Computed values

* (50-54) twin–matrix interface in TaN (structure type WC): PBEsol + Landauer transport (remark: the same calculation in r2SCAN missed its lab check on pure metals' clean boundaries; a lower structure may exist; sensitive to the cell, as the crystal has few channels) specific resistance 46.5 fΩ m², mean reflection coefficient for electrons 66.0 %, Landauer conductance per unit area 0.01419 ×10¹⁵ S/m²
* Σ97 (5 5 12)[1-10] symmetric tilt grain boundary in bcc Ta: LAK + Landauer transport (remark: the same calculation in r2SCAN missed its lab check; may depend on the cell's size) specific resistance 0.698 fΩ m², mean reflection coefficient for electrons 53.5 %, Landauer conductance per unit area 0.7675 ×10¹⁵ S/m²
* fcc Cu(111) junction with an B areal density of 12 × 10¹⁸ m⁻² between the two Cu leads, layers listed bottom to top, parallel close-packed rows, the two electrodes aligned: r2SCAN + Landauer transport (remark: this method missed its lab check on sharp joins of pure metals; an idealized interface; a lower structure may exist) specific resistance 0.468 fΩ m², mean reflection coefficient for electrons 34.3 %, Landauer conductance per unit area 0.7330 ×10¹⁵ S/m²